Computed values

cubic ZnIrMnTi (space group F4̄3m, #216) / r2SCAN+rVV10 / E_form: -0.5 eV per atom
Y6RuGa2 (space group P-62m), (10-10) surface, 13.4 Å film / r2SCAN / ⟨d_NN⟩: 2.960 angstrom / distance between the top and bottom atomic planes of the slab: 11.92 angstrom / shortest interatomic distance: 2.876 angstrom
SrO3 (space group Aea2), (100) surface, 11.7 Å film / optB88-vdW / IP: 4.3 eV
Y2AgNi3Ge4 (space group C222), Zn substituting for Ge (site 2 of 3), 1 in 12 / LDA / density of states N(E) averaged over approximately E_F ± 0.4 eV: 0.496 states/eV per atom
CaPtAl, (10-10) film, about 12 Å thick (on the ordered crystal's own axes), with Zr for the outermost Ca / PBEsol / ⟨d_NN⟩: 2.659 angstrom / thickness between the outermost atoms: 10.24 angstrom / shortest interatomic distance between a substituted site and the remainder of the film: 2.565 angstrom
triclinic Mo₂VS₄ (space group P1̄, #2), substitutional chromium impurity at the vanadium site (Cr_{V}), 1 in 4 / r2SCAN (remark: doubtful: the cells may differ in a second way, such as a distortion that only some of them made, so their differences needn't come from the stated change) / density of states N(E) averaged over approximately E_F ± 0.4 eV: 0.326 states/eV per atom
rhombohedral AgCo₇Ta₄ (space group R3̄m, #166) / PBEsol / density of states N(E) averaged over approximately E_F ± 0.4 eV: 1.357 states/eV per atom / spin polarization P close to the Fermi level: -4.41 % / largest atomic spin magnetic moment: 0.237 Bohr magnetons
monoclinic Y₆SiS₅ (space group C2/m, #12), substitutional selenium impurity at the sulfur site (Se_{S}) (site 2 of 3), 20% Se / HSE06 / density of states N(E) averaged over approximately E_F ± 0.4 eV: 0.321 states/eV per atom
orthorhombic GeSi₃ (space group Pmmn, #59), (001) surface plane, 16.4 Å film, hydrogen-capped / r2SCAN / IP: 4.9 eV
In2Ga2P3As, (11-20) film, about 10 Å thick (on the ordered crystal's own axes), with N for the outermost As / HISS / E_vac − E_CBM: 3.5 eV
tetragonal CuAuPt₄ (space group P4/mmm, #123) / MS-B86bl / density of states N(E) averaged over approximately E_F ± 0.4 eV: 1.105 states/eV per atom
Mg2Sc2RhAg3 (space group I4/mmm) / LDA / density of states N(E) averaged over approximately E_F ± 0.4 eV: 0.577 states/eV per atom / Sc₄RhAg₃–Mg₄RhAg₃ mixing energy (P4/mmm endmembers as reference): -20.83 meV per atom
rhombohedral ZnCd₇S₇Te (space group R3m, #160), neutral vacant sulfur site (Va_{S}) (site 6 of 7), 48-atom cell, from the pure elements / PBEsol / formation energy: 2.8 eV
monoclinic Cu₇Au₃ (space group C2/m, #12), (100) surface plane, 6.6 Å film / r2SCAN+SOC / density of states N(E) averaged over approximately E_F ± 0.2 eV: 0.303 states/eV per atom
triclinic RbBr₄ (space group P1, #1), substitutional iodine impurity at the bromine site (I_{Br}) (site 1 of 8), 1 in 24 / PBEsol / energy of substitution: 0.2 eV
monoclinic Zn₂Pt₃La₂ (space group P2₁/m, #11) / r2SCAN / density of states N(E) averaged over approximately E_F ± 0.4 eV: 0.493 states/eV per atom
V4MnAl (space group P4/mmm), Zr substituting for V (next to 4 Al, 1 Mn and 9 V), 1 in 16 / PBEsol / density of states N(E) averaged over approximately E_F ± 0.4 eV: 1.041 states/eV per atom
tetragonal Ir₂SrSi₂ (space group I4/mmm, #139), neutral silicon-on-iridium antisite defect (Si_{Ir}), 45-atom cell, from the pure elements / r2SCAN+SOC (remark: doubtful: it includes the strain energy of another functional's geometry) / formation energy: 2.9 eV
tetragonal RhScLaSi₂ (space group I4̄m2, #119), (100) surface plane, 6.2 Å film / r2SCAN / surface energy γ: 1.7 J/m^2
Li3AcP2 (space group P-3m1) / r2SCAN / Hill-averaged shear modulus G_H: 42.65 GPa / E_VRH: 101.9 GPa / VRH Poisson's ratio: 0.195 / polycrystalline P-wave velocity: 5.007 km s⁻¹ / shear sound speed (polycrystalline): 3.083 km s⁻¹ / θ_D from elastic constants: 378.8 K
cubic In₈ZnAg₃ (space group Pm3̄m, #221) / PBEsol (remark: without LO-TO splitting) / top zone-centre optical mode: 158 cm⁻¹
hexagonal BiIn₂Sb₃ (space group P6̄m2, #187) / PET-OMat-S (machine-learned potential) / E_form: 0.1 eV per atom
Zn4SeTe2S (space group Cm) / Stillinger-Weber (force field) / Hill-averaged shear modulus G_H: 33.13 GPa / E_VRH: 87.74 GPa / maximum zone-centre phonon frequency ω_max of the modelled cell: 409.9 cm⁻¹ / Zn₄SeTe₃–Zn₄SeS₃ mixing energy (Cm endmembers as reference): 25.94 meV per atom / VRH Poisson's ratio: 0.324 / polycrystalline P-wave velocity: 4.936 km s⁻¹
rhombohedral barium hafnium sulfide (space group R3̄c, #167) / PET-MAD-S 1.6 (machine-learned potential) / V/N: 25 Å³/atom
orthorhombic BiSrLi (space group Pnma, #62), (100) surface plane, 4.0 Å film / HSEsol / E_vac − E_CBM: 1.7 eV
zinc blende iron mononitride / PBEsol / density of states N(E) averaged over approximately E_F ± 0.4 eV: 0.707 states/eV per atom
Sc3Ga4Ge2 (space group P-62m), (10-10) surface, 11.9 Å film / HSE06 / electron work function: 3.5 eV
trigonal Al₃GaN₂P₂ (space group P3m1, #156), substitutional zinc impurity at the gallium site (Zn_{Ga}), 1 in 4 / HSE06 (remark: doubtful: it includes the strain energy of another functional's geometry) / energy of substitution: 0.4 eV
Mg4Ag3Sn (space group R-3m), neutral Ag-on-Mg antisite (next to 7 Ag, 6 Mg and 1 Sn), 32-atom cell / optB88-vdW / density of states N(E) averaged over approximately E_F ± 0.4 eV: 0.282 states/eV per atom
roquesite (copper indium sulfide) / PBE0-1/3 / calculated band-gap energy: 2.7 eV [lab value: band gap 1.5 eV (tetragonal, direct)]
trigonal MoCrCN (space group P3m1, #156), (112̄0) surface plane, 8.3 Å film / PBEsol / ⟨d_NN⟩: 1.974 angstrom / distance between the top and bottom atomic planes of the slab: 6.867 angstrom / shortest interatomic distance: 1.846 angstrom
monoclinic HgCd₃Ge₂Te₈ (space group C2, #5) / r2SCAN+rVV10 (remark: doubtful) / harmonic average of the effective mass of holes over crystal directions: 0.277 m0